Simulation summary

Within DFT (PBEsol), ordered In<sub>0.4</sub>Ga<sub>0.4</sub>Al<sub>0.2</sub>As (R3m) (+2.4% shear strain between [11-20] and [1-100]) is found to have an energy relative to the unstrained cell of 1.597 meV/atom and a shear stress of 0.869 GPa. Within DFT (PBEsol), MnSiO<sub>3</sub> (manganese(II) metasilicate) (R-3) (on the lattice of MnGeO3) is found to have a calculated band gap of 2.20 eV. the hafnium tin sulfide HfSnS<sub>4</sub> (P-4m2) was studied in LAK (remark: doubtful: it includes the strain energy of another functional's geometry), where its energy of formation equals -0.88 eV per atom. Within revPBE+D3, Cd<sub>2</sub>AsI (P3m1) is found to have a lowest optical phonon at the zone centre (negative if imaginary) of 30.17 cm⁻¹.